| Formula | Symmetry | System | lab value | Functional | Result |
|---|---|---|---|---|---|
| ordered Cd0.4Zn0.6Se0.6Te0.4 | R3m | (11-20) in-plane biaxial strain of -0.5% | - | Stillinger-Weber (force field) | lowest zone-center optical phonon frequency (negative if imaginary) 34.45 cm-1 |
| aluminium nitride | Fm-3m | - | AlN (P63mc): formation enthalpy = -75 kcal/mol, or -1.63 eV/atom (298 K) | DFT (LDA) | formation energy -1.84 eV per atom |